Relaxed structures from a DFT study of a Si vacancy near the interface of Hf0.5Zr0.5O2/SiO2 on Si(001)

They can include metastable forms and reference structures, such as a clean host or a free molecule. Learned potentials proposed many of the starting structures, and made any amorphous part.

A periodic cell (H4Hf17O130Si121Zr16, charge -1, net moment 1 μB), relaxed in r2SCAN:
288
Lattice="10.8885 0 0 0 10.8885 0 1.0861 -0.355 38.0228" pbc="T T T"
O 2.83 2.676 0.15
O 8.297 8.054 0.214
Si 4.009 3.801 0.318
Si 9.437 9.215 0.296
Si 1.565 1.684 0.435
Si 1.981 7.005 0.401
Si 7.176 6.917 0.526
Si 4.078 9.344 0.481
Si 7.48 1.747 0.596
Si 9.146 3.525 0.649
Si 0.211 8.088 1.583
Si 2.787 0.002 1.667
Si 5.64 2.717 1.692
Si 2.992 5.407 1.749
Si 8.444 10.85 1.746
Si 8.265 5.325 1.849
Si 5.604 8.131 1.79
Si 0.07 2.701 1.886
Si 4.237 1.324 3.032
Si 9.749 6.736 3.047
Si 1.526 4.099 3.111
Si 1.492 9.47 3.055
Si 7.003 9.512 3.096
Si 9.746 1.231 3.236
Si 6.884 4.032 3.218
Si 4.304 6.739 3.177
Si 5.593 -0.038 4.441
Si 2.889 2.683 4.433
Si 8.366 8.104 4.428
Si 8.309 2.628 4.508
Si 0.177 5.424 4.493
Si 2.872 8.12 4.45
Si 5.594 5.397 4.596
Si 0.207 10.77 4.554
Si 1.563 1.313 5.844
Si 9.691 4.029 5.836
Si 4.249 9.476 5.827
Si 6.945 1.274 5.869
Si 4.196 4.018 5.883
Si 1.523 6.774 5.859
Si 7.015 6.768 5.864
Si 9.691 9.425 5.872
Si 2.908 -0.045 7.217
Si 5.597 2.663 7.21
Si 11.055 2.663 7.2
Si 2.845 5.397 7.239
Si 8.351 5.388 7.232
Si 5.618 8.115 7.212
Si 8.312 10.775 7.229
Si 11.04 8.081 7.253
Si 9.673 1.296 8.548
Si 4.27 1.308 8.591
Si 1.472 4.046 8.61
Si 6.961 4.022 8.569
Si 4.252 6.744 8.578
Si 6.983 9.404 8.644
Si 1.527 9.468 8.563
Si 9.688 6.727 8.652
Si 11.008 -0.092 9.903
Si 5.655 -0.049 9.941
Si 8.308 2.648 9.928
Si 2.908 2.716 9.913
Si 2.893 8.117 9.934
Si 5.613 5.376 9.95
Si 10.976 5.349 10.051
Si 8.298 7.995 10.089
Si 1.524 1.303 11.146
Si 6.949 1.338 11.339
Si 4.307 4.01 11.334
Si 1.514 6.769 11.304
Si 4.313 9.466 11.266
Si 9.497 4.02 11.413
Si 9.654 9.474 11.353
Si 6.936 6.55 11.518
Si 2.962 0.051 12.492
Si 11.021 2.615 12.493
Si 2.975 5.478 12.627
Si 8.293 -0.025 12.738
Si 5.655 8.132 12.722
Si 11.005 8.087 12.684
Si 5.835 2.865 12.754
Si 7.779 4.901 13.37
Si 1.514 4.037 13.713
Si 1.605 9.565 13.793
Si 4.346 1.368 13.915
Si 9.722 1.354 14.017
Si 9.567 6.708 13.978
Si 4.237 6.872 14.13
Si 6.991 9.5 14.194
Si 2.641 2.512 15.035
Si 8.784 3.272 15.065
Si 11.014 5.276 15.09
Si 0.542 0.204 15.213
Si 6.087 5.813 15.203
Si 3.264 8.774 15.261
Si 5.074 10.428 15.254
Si 8.27 7.924 15.526
O 1.603 1.379 15.62
O 10.008 4.122 15.78
O 7.004 6.955 15.937
H 0.978 5.908 16.127
O 7.874 2.745 16.342
O 3.073 3.357 16.36
O 5.523 5.014 16.533
O 11.21 10.293 16.637
H 5.341 -0.057 16.668
O 2.506 8.674 16.751
O 8.951 8.23 17.011
Si 1.315 9.413 17.582
Si 2.622 3.483 17.895
Si 7.858 2.795 17.965
O 1.094 4.057 18.032
O 10.045 5.996 17.963
Si 5.396 4.647 18.091
Si 9.823 7.586 18.213
O 11.266 8.314 18.319
O 6.431 3.438 18.388
O 9.251 3.515 18.447
O 3.838 4.391 18.513
O 2.734 2.032 18.591
Si 10.516 4.557 18.565
O 7.728 1.372 18.724
O 2.03 10.35 18.699
O 5.953 5.725 19.197
Si 2.115 0.864 19.497
O 9.036 7.785 19.654
O 0.601 1.352 19.865
O 6.725 10.119 19.911
Si 7.607 0.594 20.139
O 10.742 4.801 20.152
O 9.175 0.282 20.492
Si 6.397 5.299 20.709
O 2.98 0.677 20.848
Si 10.442 1.091 21.041
O 7.853 4.674 21.029
Si 9.234 8.069 21.233
Hf 6.04 8.863 21.241
O 5.31 4.26 21.37
O 7.073 1.317 21.493
O 6.379 6.749 21.464
O 10.398 9.044 21.596
O 3.283 5.834 21.663
Zr 9.754 4.539 21.768
O 10.07 2.476 21.875
O 4.194 8.308 21.922
O 7.877 8.645 22.032
O 2.884 3.223 22.141
O 9.391 6.674 22.106
Si 3.931 4.439 22.167
O 1.589 7.762 22.152
O 11.133 0.37 22.326
Si 3.055 7.253 22.384
O 5.477 10.328 22.521
Hf 3.165 1.124 22.746
O 11.332 4.858 23.131
Zr 0.735 9.304 23.127
Zr 7.602 6.681 23.315
O 2.637 10.046 23.272
Hf 6.624 0.941 23.422
O 4.926 1.992 23.526
O 1.637 1.903 23.744
O 3.887 4.65 23.836
O 6.485 5.055 23.824
Hf 10.476 1.624 23.929
O 8.885 4.917 23.93
O 8.443 2.022 23.951
O 3.368 7.252 24.056
O 5.908 7.654 24.079
Zr 4.492 9.264 24.104
Hf 1.89 3.906 24.17
Zr 10.453 6.083 24.73
O 11.502 7.898 24.69
O 10.666 -0.179 24.751
O 8.739 7.499 24.8
O 6.299 10.235 24.832
Zr 7.546 3.664 25.03
Hf 5.062 5.977 25.001
O 3.753 0.388 25.088
O 11.015 3.139 25.264
O 6.608 1.741 25.494
O 1.419 5.537 25.464
Zr 4.569 2.251 25.727
O 2.734 3.084 25.913
O 5.615 4.079 25.952
Hf 2.181 7.373 26.029
O 3.743 8.82 26.035
O 6.731 6.322 26.346
O 3.79 6.088 26.534
O 8.671 9.785 26.535
O 9.813 6.041 26.623
Zr 6.876 -0.195 26.722
Hf 8.332 7.62 26.803
Hf 10.571 10.491 26.801
O 1.5 0.838 26.89
O 8.02 3.783 26.943
O 1.302 9.17 26.902
Zr 3.068 10.518 26.938
O 9.965 1.515 27.079
Hf 0.951 2.774 27.159
O 4.752 0.938 27.368
O 6.539 8.869 27.584
Zr 6.518 4.962 27.919
O 1.909 6.913 28.072
O 9.981 7.955 28.085
O 7.31 1.177 28.183
O 10.415 3.962 28.235
Hf 8.905 2.542 28.434
O 2.26 3.797 28.36
O 4.922 3.7 28.481
Zr 3.375 5.51 28.532
O 8.049 6.205 28.585
Hf 9.98 5.898 28.796
O 5.228 6.455 28.887
O 2.804 9.737 28.933
O 10.636 10.373 28.897
Zr 0.841 8.547 29.034
Zr 5.632 1.909 29.239
O 0.917 1.904 29.413
Hf 5.79 8.384 29.424
O 7.313 3.489 29.453
O 5.435 10.519 29.707
O 3.742 1.533 29.926
O 11.09 6.956 30.18
O 9.259 1.892 30.325
Hf 2.364 2.989 30.251
O 2.916 5.124 30.425
O 7.385 8.223 30.431
Zr 10.897 0.516 30.644
Hf 3.631 10.396 30.58
O 9.558 4.689 30.797
O 4.445 8.51 30.957
O 0.907 9.386 30.96
O 5.85 2.535 31.314
Zr 7.929 3.269 31.473
O 1.984 0.883 31.661
O 1.059 3.706 31.709
Si 10.585 4.524 32.025
Si 7.718 8.43 31.999
O 3.509 3.388 32.129
O 7.088 4.973 32.153
Hf 11.17 7.89 32.22
O 2.406 7.241 32.321
O 9.181 7.873 32.257
O 9.894 0.136 32.368
O 7.478 9.982 32.362
Zr 2.526 5.199 32.54
Si 4.84 2.62 32.594
O 7.808 1.728 32.709
O 11.231 5.839 32.695
O 6.522 7.626 32.842
O 3.218 9.858 32.762
Si 8.414 0.267 33.003
O 4.278 1.132 32.963
O 4.744 5.978 33.024
Hf 4.066 7.979 33.025
Si 2.761 0.497 33.06
O 9.78 3.611 33.141
Si 6.391 5.975 33.18
O 5.428 3.334 33.939
O 11.178 8.724 34.021
O 1.929 0.79 34.378
O 2.451 5.225 34.499
O 8.253 0.071 34.621
O 7.185 5.851 34.598
Si 9.989 3.442 34.806
O 3.421 7.638 34.886
O 11.512 2.886 35.154
O 8.794 2.506 35.321
O 9.252 7.46 35.337
O 3.482 2.536 35.414
O 9.635 4.912 35.366
Si 1.954 1.947 35.531
Si 5.108 2.798 35.469
Si 2.454 6.477 35.531
Si 10.746 8.137 35.459
Si 7.812 1.245 35.645
O 6.2 1.574 35.59
Si 8.481 6.054 35.576
O 11.828 6.986 35.802
O 5.426 3.779 36.733
O 10.789 9.196 36.718
O 1.856 1.244 36.987
O 2.87 5.892 36.988
O 8.152 0.783 37.142
O 7.858 5.965 37.071
H 10.702 3.59 37.333
H 5.819 9.57 37.298
O 4.082 7.861 38.002

A periodic cell (H4Hf17O130Si121Zr16, charge -1, net moment 1 μB), relaxed in r2SCAN:
288
Lattice="10.8885 0 0 0 10.8885 0 1.0861 -0.355 38.0228" pbc="T T T"
O 2.883 2.706 0.144
O 8.354 8.085 0.205
Si 4.059 3.834 0.31
Si 9.491 9.249 0.289
Si 1.62 1.711 0.438
Si 2.039 7.037 0.401
Si 7.237 6.947 0.527
Si 4.141 9.37 0.464
Si 7.536 1.779 0.594
Si 9.211 3.555 0.634
Si 0.275 8.131 1.573
Si 2.857 0.033 1.654
Si 8.508 -0.002 1.742
Si 5.701 2.76 1.684
Si 3.056 5.444 1.746
Si 8.346 5.361 1.836
Si 5.669 8.169 1.784
Si 0.134 2.741 1.883
Si 4.304 1.358 3.022
Si 9.827 6.774 3.041
Si 1.562 9.508 3.043
Si 1.592 4.137 3.108
Si 7.069 9.55 3.092
Si 9.81 1.272 3.228
Si 6.959 4.077 3.199
Si 4.373 6.777 3.169
Si 5.664 0.005 4.438
Si 2.963 2.724 4.422
Si 8.439 8.14 4.415
Si 2.947 8.165 4.439
Si 8.377 2.677 4.493
Si 0.263 5.474 4.497
Si 0.281 10.814 4.535
Si 5.681 5.443 4.578
Si 1.632 1.356 5.826
Si 9.754 4.085 5.819
Si 4.323 9.514 5.823
Si 9.772 9.463 5.846
Si 7.018 1.326 5.857
Si 4.295 4.056 5.857
Si 1.629 6.817 5.865
Si 7.089 6.814 5.859
Si 2.978 0.001 7.201
Si 0.236 2.721 7.165
Si 5.676 2.714 7.21
Si 8.418 5.435 7.232
Si 3.004 5.456 7.232
Si 0.234 8.127 7.229
Si 5.701 8.161 7.213
Si 8.387 10.816 7.192
Si 9.744 1.339 8.498
Si 1.59 4.103 8.526
Si 1.608 9.507 8.546
Si 4.338 1.354 8.577
Si 7.017 4.085 8.589
Si 4.423 6.767 8.642
Si 9.748 6.806 8.625
Si 7.072 9.459 8.625
Si 5.714 -0.015 9.92
Si 11.083 -0.022 9.857
Si 8.364 2.668 9.883
Si 2.967 2.774 9.875
Si 11.124 5.431 9.928
Si 2.991 8.152 9.905
Si 5.836 5.459 10.116
Si 8.357 8.055 10.089
Si 1.603 1.342 11.118
Si 9.745 4.01 11.178
Si 7.011 1.357 11.328
Si 4.311 4.106 11.301
Si 1.58 6.841 11.265
Si 4.421 9.454 11.259
Si 9.715 9.563 11.282
Si 7.357 6.555 11.84
Si 2.998 0.028 12.448
Si 11.075 2.623 12.482
Si 2.957 5.53 12.637
Si 11.069 8.195 12.61
Si 8.316 -0.03 12.73
Si 5.646 2.743 12.681
Si 5.746 8.114 12.743
Si 9.324 6.866 13.508
Si 1.443 4.128 13.736
Si 6.986 4.386 13.674
Si 1.604 9.644 13.791
Si 4.222 1.358 13.951
Si 9.7 1.39 13.983
Si 4.202 6.947 14.118
Si 6.936 9.557 14.219
Si 10.616 5.333 14.757
Si 8.549 3.166 15.026
Si 2.553 2.587 15.07
Si 0.495 0.256 15.2
Si 5.844 5.748 15.269
Si 3.228 8.816 15.254
Si 5.022 10.469 15.296
Si 8.175 7.866 15.389
O 1.512 1.458 15.649
O 9.686 4.232 15.581
H 11.23 6.261 15.75
O 7.005 6.793 15.779
O 7.863 2.51 16.376
O 3.079 3.348 16.413
O 11.171 10.308 16.607
H 5.287 -0.002 16.706
O 5.223 5.245 16.7
O 2.454 8.673 16.733
O 8.935 8.086 16.856
Si 1.252 9.402 17.554
Si 2.563 3.432 17.934
Si 7.794 2.76 17.968
O 1.031 4.013 17.984
O 10.014 5.946 17.971
Si 9.762 7.535 18.14
Si 5.273 4.663 18.18
O 11.186 8.293 18.249
O 6.383 3.492 18.272
O 9.197 3.484 18.41
O 2.644 1.963 18.59
Si 10.468 4.508 18.56
O 3.749 4.303 18.651
O 1.947 10.297 18.718
O 7.6 1.4 18.813
O 5.86 5.692 19.305
Si 2.04 0.808 19.519
O 8.972 7.778 19.586
O 11.42 1.304 19.895
O 6.649 10.105 19.947
O 10.711 4.715 20.149
Si 7.53 0.577 20.192
O 9.101 0.254 20.51
Si 6.367 5.253 20.784
O 2.91 0.636 20.872
O 7.827 4.617 21.044
Si 10.372 1.052 21.069
Si 9.203 8.038 21.175
Hf 6.006 8.831 21.276
O 5.301 4.195 21.446
O 6.362 6.711 21.525
O 10.4 8.98 21.532
O 7.021 1.293 21.554
O 3.278 5.79 21.691
Zr 9.733 4.508 21.78
O 10.026 2.44 21.906
O 4.159 8.273 21.934
O 7.869 8.628 22.011
O 9.346 6.641 22.054
O 2.856 3.185 22.18
Si 3.91 4.394 22.211
O 1.562 7.702 22.173
O 11.042 0.312 22.354
Si 3.033 7.209 22.403
O 5.436 10.299 22.555
Hf 3.135 1.077 22.771
O 11.312 4.831 23.143
Zr 0.69 9.251 23.117
Zr 7.601 6.671 23.334
O 2.586 10.002 23.287
Hf 6.59 0.909 23.473
O 4.893 1.967 23.56
O 1.596 1.852 23.752
O 6.475 5.043 23.843
O 3.862 4.614 23.875
O 8.87 4.904 23.94
Hf 10.439 1.581 23.959
O 8.412 1.995 23.984
O 3.353 7.219 24.075
O 5.893 7.641 24.094
Zr 4.458 9.231 24.127
Hf 1.858 3.861 24.184
O 11.487 7.86 24.7
O 10.636 -0.222 24.775
Zr 10.443 6.046 24.758
O 8.741 7.487 24.814
O 6.268 10.204 24.867
Zr 7.527 3.644 25.045
Hf 5.05 5.956 25.016
O 3.723 0.355 25.092
O 10.993 3.112 25.28
O 6.584 1.718 25.525
O 1.408 5.501 25.483
Zr 4.548 2.232 25.742
O 2.707 3.045 25.928
O 5.598 4.056 25.967
Hf 2.163 7.344 26.043
O 3.724 8.789 26.056
O 6.723 6.299 26.357
O 9.798 6.016 26.645
O 3.779 6.067 26.551
O 8.645 9.766 26.559
Zr 6.845 -0.221 26.754
Hf 8.319 7.602 26.819
Hf 10.548 10.462 26.82
O 1.476 0.809 26.906
O 1.283 9.143 26.914
Zr 3.045 10.493 26.948
O 8.008 3.764 26.954
O 9.948 1.49 27.093
Hf 0.938 2.748 27.18
O 4.731 0.91 27.378
O 6.524 8.835 27.6
Zr 6.509 4.943 27.935
O 1.893 6.887 28.086
O 9.969 7.939 28.096
O 7.296 1.158 28.204
O 10.403 3.941 28.25
Hf 8.892 2.523 28.445
O 2.251 3.778 28.375
O 4.913 3.677 28.495
Zr 3.365 5.491 28.547
O 8.037 6.19 28.601
Hf 9.969 5.88 28.814
O 5.221 6.43 28.904
O 2.792 9.715 28.941
O 10.623 10.352 28.919
Zr 0.833 8.529 29.046
Zr 5.622 1.892 29.254
O 0.917 1.885 29.425
Hf 5.788 8.358 29.443
O 7.308 3.479 29.464
O 5.425 10.494 29.713
O 3.737 1.512 29.942
O 11.082 6.942 30.192
O 9.258 1.88 30.336
Hf 2.364 2.973 30.267
O 2.914 5.107 30.441
O 7.39 8.216 30.447
Hf 3.62 10.373 30.588
Zr 10.897 0.502 30.658
O 9.562 4.68 30.806
O 4.437 8.489 30.965
O 0.919 9.373 30.97
O 5.852 2.522 31.322
Zr 7.93 3.259 31.484
O 1.986 0.871 31.678
O 1.061 3.691 31.721
Si 10.589 4.514 32.034
Si 7.725 8.424 32.014
O 3.513 3.374 32.144
O 7.097 4.967 32.164
Hf 11.18 7.877 32.23
O 2.414 7.225 32.334
O 9.189 7.869 32.273
O 9.897 0.128 32.382
O 7.482 9.975 32.38
Si 4.846 2.608 32.605
Zr 2.531 5.186 32.558
O 7.81 1.721 32.721
O 11.238 5.826 32.705
O 3.227 9.847 32.77
O 6.527 7.619 32.853
Si 8.418 0.261 33.019
O 4.288 1.121 32.978
O 4.756 5.967 33.043
Hf 4.077 7.967 33.035
Si 2.772 0.486 33.073
O 9.784 3.603 33.149
Si 6.403 5.967 33.195
O 5.45 3.328 33.939
O 11.205 8.722 34.022
O 1.95 0.784 34.396
O 2.461 5.226 34.516
O 8.263 0.071 34.637
O 7.209 5.853 34.608
Si 10.006 3.443 34.813
O 3.433 7.642 34.894
O 11.532 2.884 35.153
O 8.811 2.51 35.331
O 9.278 7.469 35.337
O 3.503 2.548 35.415
O 9.659 4.916 35.368
Si 1.978 1.953 35.538
Si 5.131 2.807 35.474
Si 2.47 6.482 35.544
Si 10.772 8.147 35.463
O 6.219 1.58 35.608
Si 8.509 6.063 35.581
Si 7.83 1.25 35.66
O 11.846 6.992 35.819
O 5.46 3.806 36.72
O 10.828 9.224 36.706
O 1.893 1.262 37
O 2.905 5.911 36.999
O 7.899 5.985 37.081
O 8.184 0.794 37.155
H 10.771 3.617 37.319
H 5.881 9.592 37.279
O 4.148 7.882 37.987

A periodic cell (H4Hf17O130Si121Zr16), relaxed in r2SCAN:
288
Lattice="10.8885 0 0 0 10.8885 0 1.0861 -0.355 38.0228" pbc="T T T"
O 2.838 2.717 0.161
O 8.302 8.102 0.216
Si 4.019 3.84 0.306
Si 9.448 9.256 0.28
Si 1.573 1.721 0.43
Si 1.992 7.041 0.394
Si 7.187 6.958 0.513
Si 4.087 9.384 0.461
Si 7.493 1.788 0.589
Si 9.159 3.571 0.635
Si 0.224 8.132 1.571
Si 2.801 0.044 1.653
Si 8.464 0.006 1.736
Si 5.655 2.763 1.684
Si 3.009 5.449 1.743
Si 8.281 5.374 1.835
Si 5.617 8.178 1.773
Si 0.082 2.748 1.876
Si 4.247 1.368 3.019
Si 9.762 6.785 3.035
Si 1.505 9.517 3.04
Si 1.538 4.144 3.099
Si 7.015 9.56 3.079
Si 9.761 1.28 3.224
Si 6.901 4.088 3.202
Si 4.32 6.788 3.162
Si 5.608 0.011 4.425
Si 2.901 2.729 4.421
Si 2.889 8.172 4.43
Si 8.379 8.157 4.413
Si 8.331 2.69 4.486
Si 0.19 5.473 4.478
Si 0.228 10.824 4.538
Si 5.61 5.449 4.582
Si 1.579 1.361 5.839
Si 6.952 1.353 5.83
Si 9.72 4.074 5.83
Si 1.54 6.826 5.831
Si 7.034 6.817 5.848
Si 4.266 9.523 5.812
Si 4.206 4.072 5.865
Si 9.703 9.491 5.851
Si 2.929 0.005 7.205
Si 8.33 -0.004 7.178
Si 5.602 2.721 7.193
Si 11.093 2.721 7.21
Si 8.363 5.425 7.213
Si 2.855 5.453 7.218
Si 11.059 8.136 7.212
Si 5.638 8.164 7.194
Si 9.68 1.377 8.546
Si 1.543 9.509 8.533
Si 4.282 1.37 8.585
Si 1.529 4.098 8.632
Si 6.96 4.073 8.563
Si 4.267 6.779 8.558
Si 9.716 6.773 8.596
Si 6.999 9.528 8.562
Si 5.66 0.01 9.921
Si 11.036 -0.026 9.855
Si 8.29 2.71 9.945
Si 8.342 8.144 9.927
Si 2.914 8.156 9.9
Si 2.99 2.783 9.969
Si 5.616 5.422 9.957
Si 10.997 5.41 10.026
Si 1.517 1.379 11.119
Si 4.291 9.54 11.235
Si 1.577 6.779 11.275
Si 6.94 6.822 11.301
Si 9.711 9.5 11.273
Si 6.976 1.338 11.361
Si 9.486 4.12 11.401
Si 4.436 4.037 11.476
Si 2.936 0.098 12.454
Si 10.972 2.643 12.456
Si 11.12 8.175 12.603
Si 8.308 -0.105 12.676
Si 2.955 5.455 12.67
Si 5.623 8.21 12.673
Si 8.072 5.53 12.9
Si 5.907 2.704 12.978
Si 1.444 4.007 13.735
Si 1.669 9.586 13.788
Si 9.736 1.243 13.918
Si 9.683 6.906 13.934
Si 4.282 1.302 13.968
Si 4.256 6.874 14.082
Si 6.973 9.51 14.193
Si 8.41 2.886 14.94
Si 10.715 5.121 14.971
Si 2.586 2.493 15.058
Si 6.116 5.803 15.147
Si 0.537 0.167 15.218
O 9.432 4.106 15.343
Si 3.292 8.744 15.285
Si 5.07 10.405 15.304
Si 8.286 7.962 15.517
O 1.528 1.386 15.655
O 7.085 6.893 15.859
H 0.502 5.573 16.196
O 7.79 2.378 16.355
O 3.046 3.345 16.358
O 5.566 4.998 16.47
O 11.185 10.228 16.61
H 5.344 -0.065 16.709
O 2.485 8.63 16.739
O 8.961 8.208 17.002
Si 1.302 9.382 17.584
Si 2.608 3.481 17.903
Si 7.845 2.693 17.956
O 1.078 4.06 18.017
Si 5.417 4.622 18.047
O 10.003 5.973 18.019
Si 9.804 7.568 18.24
O 6.427 3.389 18.297
O 9.25 3.478 18.27
O 11.259 8.283 18.321
O 3.851 4.394 18.458
O 2.711 2.039 18.612
Si 10.488 4.519 18.575
O 2.023 10.355 18.655
O 7.729 1.345 18.814
O 5.986 5.674 19.161
Si 2.099 0.849 19.506
O 9.009 7.805 19.657
O 0.575 1.306 19.868
O 6.707 10.081 19.945
Si 7.603 0.538 20.208
O 10.691 4.674 20.16
O 9.172 0.213 20.534
Si 6.4 5.26 20.695
O 2.966 0.639 20.846
O 7.843 4.6 20.997
Si 10.437 1.039 21.067
O 5.293 4.234 21.343
Si 9.211 8.042 21.25
Hf 6.021 8.826 21.281
O 6.39 6.711 21.443
O 7.076 1.271 21.549
O 10.388 8.996 21.621
O 3.263 5.795 21.665
Zr 9.72 4.482 21.808
O 10.054 2.421 21.896
O 4.173 8.264 21.907
O 2.886 3.179 22.136
O 9.354 6.623 22.077
O 7.866 8.618 22.062
Si 3.924 4.403 22.163
O 1.573 7.72 22.165
O 11.146 0.328 22.341
Si 3.04 7.213 22.39
O 5.445 10.302 22.549
Hf 3.165 1.084 22.756
O 11.32 4.818 23.134
Zr 0.727 9.262 23.149
Zr 7.594 6.657 23.333
O 2.63 10.006 23.28
Hf 6.612 0.896 23.473
O 4.918 1.962 23.547
O 1.638 1.867 23.754
O 3.881 4.616 23.831
O 6.477 5.026 23.819
O 8.876 4.883 23.931
Hf 10.474 1.585 23.953
O 8.439 1.988 23.979
O 3.361 7.218 24.062
O 5.894 7.626 24.063
Zr 4.471 9.234 24.129
Hf 1.884 3.871 24.175
Zr 10.449 6.041 24.749
O 11.495 7.856 24.707
O 10.662 -0.219 24.765
O 8.742 7.467 24.805
O 6.287 10.191 24.86
Zr 7.533 3.63 25.04
Hf 5.052 5.943 25
O 3.744 0.352 25.097
O 11.012 3.108 25.271
O 6.598 1.706 25.517
O 1.418 5.499 25.471
Zr 4.557 2.222 25.745
O 2.726 3.056 25.921
O 5.605 4.048 25.948
Hf 2.174 7.338 26.045
O 3.733 8.785 26.052
O 6.727 6.292 26.337
O 3.787 6.056 26.54
O 8.661 9.759 26.546
O 9.808 6.008 26.635
Zr 6.863 -0.228 26.751
Hf 8.327 7.594 26.812
Hf 10.559 10.463 26.819
O 1.491 0.811 26.9
O 8.013 3.757 26.947
O 1.294 9.142 26.911
Zr 3.054 10.487 26.952
O 9.958 1.49 27.086
Hf 0.946 2.748 27.174
O 4.741 0.907 27.38
O 6.538 8.829 27.596
Zr 6.513 4.94 27.921
O 1.904 6.883 28.082
O 9.977 7.93 28.089
O 7.305 1.151 28.2
O 10.409 3.938 28.244
Hf 8.899 2.519 28.442
O 2.257 3.769 28.372
O 4.919 3.672 28.477
Zr 3.373 5.482 28.543
O 8.041 6.187 28.586
Hf 9.973 5.874 28.809
O 5.226 6.426 28.895
O 2.795 9.713 28.942
O 10.626 10.348 28.91
Zr 0.836 8.524 29.043
Zr 5.626 1.889 29.248
O 0.913 1.88 29.42
Hf 5.79 8.355 29.438
O 7.309 3.474 29.456
O 5.429 10.49 29.709
O 3.74 1.511 29.939
O 11.084 6.938 30.189
O 9.255 1.877 30.334
Hf 2.359 2.965 30.266
O 2.915 5.102 30.436
O 7.388 8.211 30.444
Hf 3.626 10.373 30.586
Zr 10.892 0.497 30.655
O 9.555 4.68 30.799
O 4.439 8.487 30.963
O 0.908 9.371 30.967
O 5.846 2.524 31.318
Zr 7.924 3.258 31.477
O 1.982 0.872 31.671
O 1.053 3.692 31.716
Si 10.582 4.515 32.027
Si 7.718 8.421 32.011
O 3.502 3.372 32.144
O 7.086 4.964 32.158
Hf 11.17 7.875 32.224
O 2.405 7.226 32.329
O 9.18 7.863 32.275
O 9.89 0.127 32.381
O 7.476 9.972 32.379
Zr 2.523 5.186 32.549
Si 4.838 2.608 32.6
O 7.802 1.721 32.719
O 11.229 5.826 32.702
O 6.517 7.616 32.848
O 3.221 9.848 32.767
Si 8.411 0.26 33.014
O 4.281 1.123 32.98
O 4.743 5.965 33.037
Hf 4.068 7.967 33.029
Si 2.764 0.487 33.068
O 9.772 3.607 33.144
Si 6.39 5.965 33.185
O 5.434 3.332 33.938
O 11.192 8.723 34.02
O 1.936 0.788 34.388
O 2.443 5.225 34.513
O 8.25 0.073 34.636
O 7.192 5.849 34.601
Si 9.988 3.447 34.806
O 3.421 7.64 34.893
O 11.511 2.889 35.156
O 8.793 2.515 35.332
O 9.26 7.471 35.34
O 3.484 2.548 35.422
O 9.641 4.918 35.369
Si 1.956 1.956 35.528
Si 5.11 2.809 35.468
Si 2.453 6.483 35.534
Si 10.754 8.148 35.456
Si 7.811 1.255 35.649
O 6.2 1.585 35.609
Si 8.489 6.063 35.57
O 11.831 6.998 35.825
O 5.431 3.804 36.724
O 10.798 9.224 36.705
O 1.86 1.266 36.994
O 2.879 5.91 36.997
O 7.869 5.989 37.071
O 8.155 0.801 37.152
H 10.724 3.64 37.326
H 5.825 9.61 37.279
O 4.09 7.899 37.997
